DFT results

Boltzmann equation in r2SCAN+rVV10 gives MgBe2Se3 in Cmc21 (temperature: 300) a mean lattice thermal conductivity at 300 K by the Boltzmann equation in r2SCAN of 19.65 W/(m K), a lattice thermal conductivity in its worst direction at 300 K by the Boltzmann equation in r2SCAN of 18.11 W/(m K), a ratio of the best direction's lattice thermal conductivity to the worst's at 300 K by the Boltzmann equation in r2SCAN of 1.14, a mean width of the phonons, as a share of their frequency, at 300 K by the Boltzmann equation in r2SCAN of 0.56 % and a share of the lattice thermal conductivity that is tunnelling between modes at 300 K by the Boltzmann equation in r2SCAN of 0.64 %.
Boltzmann equation in r2SCAN gives Ge3P4 in P-43m a mean lattice thermal conductivity at 300 K by the Boltzmann equation in r2SCAN of 24.62 W/(m K), a lattice thermal conductivity in its worst direction at 300 K by the Boltzmann equation in r2SCAN of 24.62 W/(m K), a ratio of the best direction's lattice thermal conductivity to the worst's at 300 K by the Boltzmann equation in r2SCAN of 1.00, a mean width of the phonons, as a share of their frequency, at 300 K by the Boltzmann equation in r2SCAN of 0.28 % and a share of the lattice thermal conductivity that is tunnelling between modes at 300 K by the Boltzmann equation in r2SCAN of 0.47 %.
Boltzmann equation in r2SCAN gives Rb2BaO2 in Pbcn (temperature: 300) a mean lattice thermal conductivity at 300 K by the Boltzmann equation in r2SCAN of 0.87 W/(m K), a lattice thermal conductivity in r2SCAN at 300 K in the worst direction of 0.74 W/(m K), a ratio of the lattice thermal conductivity in r2SCAN at 300 K in the best direction to that in the worst of 1.31, a mean width of the phonons, as a share of their frequency, in r2SCAN at 300 K of 7.8 % and a share of the lattice thermal conductivity that is tunnelling between modes at 300 K by the Boltzmann equation in r2SCAN of 35.37 %.
Boltzmann equation in r2SCAN predicts that Ag2ZnSnTeS3 in P1 (temperature: 300) has a mean lattice thermal conductivity at 300 K by the Boltzmann equation in r2SCAN of 0.64 W/(m K), a lattice thermal conductivity in its worst direction at 300 K by the Boltzmann equation in r2SCAN of 0.58 W/(m K), a ratio of the best direction's lattice thermal conductivity to the worst's at 300 K by the Boltzmann equation in r2SCAN of 1.24, a mean width of the phonons, as a share of their frequency, in r2SCAN at 300 K of 4.5 % and a share of the lattice thermal conductivity that is tunnelling between modes at 300 K by the Boltzmann equation in r2SCAN of 15.47 %.
Boltzmann equation in r2SCAN gives CuGa2AsSe2 in I-4m2 (temperature: 300) a mean lattice thermal conductivity at 300 K by the Boltzmann equation in r2SCAN of 9.58 W/(m K), a lattice thermal conductivity in its worst direction at 300 K by the Boltzmann equation in r2SCAN of 7.21 W/(m K), a ratio of the best direction's lattice thermal conductivity to the worst's at 300 K by the Boltzmann equation in r2SCAN of 1.49 and a mean width of the phonons, as a share of their frequency, in r2SCAN at 300 K of 1.5 %.
Boltzmann equation in r2SCAN+rVV10 gives DyCl3 in C2/m (temperature: 300) a mean lattice thermal conductivity at 300 K by the Boltzmann equation in r2SCAN of 0.94 W/(m K), a lattice thermal conductivity in r2SCAN with dispersion forces at 300 K in the worst direction of 0.456 W/(m K), a ratio of the best direction's lattice thermal conductivity to the worst's at 300 K by the Boltzmann equation in r2SCAN of 2.65, a mean width of the phonons, as a share of their frequency, in r2SCAN with dispersion forces at 300 K of 4.5 % and a share of the lattice thermal conductivity that is tunnelling between modes at 300 K by the Boltzmann equation in r2SCAN of 13.05 %.
Boltzmann equation in r2SCAN+rVV10 gives tetradymite-type Bi2Te2Se (temperature: 300) a mean lattice thermal conductivity at 300 K by the Boltzmann equation in r2SCAN of 1.94 W/(m K), a lattice thermal conductivity in r2SCAN at 300 K in the worst direction of 0.71 W/(m K), a ratio of the lattice thermal conductivity in r2SCAN at 300 K in the best direction to that in the worst of 3.61, a mean width of the phonons, as a share of their frequency, in r2SCAN at 300 K of 3.0 % and a share of the lattice thermal conductivity that is tunnelling between modes at 300 K by the Boltzmann equation in r2SCAN of 5.42 %. In experiments on it, the thermal conductivity is 1.56 W/(m K).
Boltzmann equation in r2SCAN gives InNb3O9 in Cc (temperature: 300) a mean lattice thermal conductivity at 300 K by the Boltzmann equation in r2SCAN of 4.11 W/(m K), a lattice thermal conductivity in r2SCAN at 300 K in the worst direction of 3.47 W/(m K), a ratio of the best direction's lattice thermal conductivity to the worst's at 300 K by the Boltzmann equation in r2SCAN of 1.35, a mean width of the phonons, as a share of their frequency, at 300 K by the Boltzmann equation in r2SCAN of 2.22 % and a share of the lattice thermal conductivity that is tunnelling between modes at 300 K by the Boltzmann equation in r2SCAN of 13.82 %.
Boltzmann equation in r2SCAN+rVV10 predicts that SrWN3 in P21/c (temperature: 300, grain: 20) has a mean lattice thermal conductivity at 300 K by the Boltzmann equation in r2SCAN of 2.20 W/(m K), a lattice thermal conductivity in its worst direction at 300 K by the Boltzmann equation in r2SCAN of 1.53 W/(m K), a ratio of the best direction's lattice thermal conductivity to the worst's at 300 K by the Boltzmann equation in r2SCAN of 2.09, a mean width of the phonons, as a share of their frequency, at 300 K by the Boltzmann equation in r2SCAN of 2.56 %, a share of the lattice thermal conductivity that is tunnelling between modes at 300 K by the Boltzmann equation in r2SCAN of 10.70 % and a mean lattice thermal conductivity in r2SCAN with dispersion forces at 300 K in grains of 20 nm of 1.32 W/(m K).
Boltzmann equation in r2SCAN predicts that normal spinel magnesium aluminium oxide (temperature: 300) has a mean lattice thermal conductivity at 300 K by the Boltzmann equation in r2SCAN of 35.79 W/(m K), a lattice thermal conductivity in its worst direction at 300 K by the Boltzmann equation in r2SCAN of 35.79 W/(m K), a ratio of the best direction's lattice thermal conductivity to the worst's at 300 K by the Boltzmann equation in r2SCAN of 1.00, a mean width of the phonons, as a share of their frequency, in r2SCAN at 300 K of 0.8 % and a share of the lattice thermal conductivity that is tunnelling between modes at 300 K by the Boltzmann equation in r2SCAN of 3.38 %. In experiments on it, the thermal conductivity is 15.1 W/(m K) (spinel, ceramic).
Boltzmann equation in r2SCAN predicts that Sr2La2O5 in C2/c (temperature: 300) has a mean lattice thermal conductivity at 300 K by the Boltzmann equation in r2SCAN of 3.03 W/(m K), a lattice thermal conductivity in its worst direction at 300 K by the Boltzmann equation in r2SCAN of 1.85 W/(m K), a ratio of the best direction's lattice thermal conductivity to the worst's at 300 K by the Boltzmann equation in r2SCAN of 2.58, a mean width of the phonons, as a share of their frequency, at 300 K by the Boltzmann equation in r2SCAN of 4.11 % and a share of the lattice thermal conductivity that is tunnelling between modes at 300 K by the Boltzmann equation in r2SCAN of 14.60 %.
Boltzmann equation in r2SCAN+rVV10 predicts that Sc2GaS in Cmcm (temperature: 300, grain: 1) (remark: without scattering by electrons; metallic, and in good metals electrons carry most of the heat; the lattice part leaves out scattering by electrons, so may be too high) has a mean lattice thermal conductivity at 300 K by the Boltzmann equation in r2SCAN of 12.50 W/(m K), a lattice thermal conductivity in its worst direction at 300 K by the Boltzmann equation in r2SCAN of 8.22 W/(m K), a ratio of the best direction's lattice thermal conductivity to the worst's at 300 K by the Boltzmann equation in r2SCAN of 1.90 and a mean lattice thermal conductivity in grains of 1 nm at 300 K by the Boltzmann equation in r2SCAN of 0.782 W/(m K).
Boltzmann equation in r2SCAN+rVV10 predicts that In4SnSe8 in P-4 (temperature: 300, grain: 20) has a mean lattice thermal conductivity at 300 K by the Boltzmann equation in r2SCAN of 1.34 W/(m K), a lattice thermal conductivity in its worst direction at 300 K by the Boltzmann equation in r2SCAN of 1.30 W/(m K), a ratio of the best direction's lattice thermal conductivity to the worst's at 300 K by the Boltzmann equation in r2SCAN of 1.04, a mean width of the phonons, as a share of their frequency, at 300 K by the Boltzmann equation in r2SCAN of 1.58 %, a share of the lattice thermal conductivity that is tunnelling between modes at 300 K by the Boltzmann equation in r2SCAN of 6.48 % and a mean lattice thermal conductivity in r2SCAN with dispersion forces at 300 K in grains of 20 nm of 0.637 W/(m K).
Boltzmann equation in r2SCAN predicts that ScInS3 in I41/amd (temperature: 300) has a mean lattice thermal conductivity at 300 K by the Boltzmann equation in r2SCAN of 3.68 W/(m K), a lattice thermal conductivity in its worst direction at 300 K by the Boltzmann equation in r2SCAN of 3.31 W/(m K), a ratio of the best direction's lattice thermal conductivity to the worst's at 300 K by the Boltzmann equation in r2SCAN of 1.17, a mean width of the phonons, as a share of their frequency, at 300 K by the Boltzmann equation in r2SCAN of 1.91 % and a share of the lattice thermal conductivity that is tunnelling between modes at 300 K by the Boltzmann equation in r2SCAN of 8.37 %.
Boltzmann equation in r2SCAN gives AgMg2InS4 in Pmn21 (temperature: 300) a mean lattice thermal conductivity at 300 K by the Boltzmann equation in r2SCAN of 2.46 W/(m K), a lattice thermal conductivity in its worst direction at 300 K by the Boltzmann equation in r2SCAN of 2.04 W/(m K), a ratio of the best direction's lattice thermal conductivity to the worst's at 300 K by the Boltzmann equation in r2SCAN of 1.41, a mean width of the phonons, as a share of their frequency, at 300 K by the Boltzmann equation in r2SCAN of 2.28 % and a share of the lattice thermal conductivity that is tunnelling between modes at 300 K by the Boltzmann equation in r2SCAN of 5.90 %.
Boltzmann equation in r2SCAN gives barium zinc tungstate in Fm-3m (temperature: 300) a mean lattice thermal conductivity at 300 K by the Boltzmann equation in r2SCAN of 4.70 W/(m K), a lattice thermal conductivity in r2SCAN at 300 K in the worst direction of 4.70 W/(m K), a ratio of the best direction's lattice thermal conductivity to the worst's at 300 K by the Boltzmann equation in r2SCAN of 1.00, a mean width of the phonons, as a share of their frequency, at 300 K by the Boltzmann equation in r2SCAN of 2.20 % and a share of the lattice thermal conductivity that is tunnelling between modes at 300 K by the Boltzmann equation in r2SCAN of 6.67 %.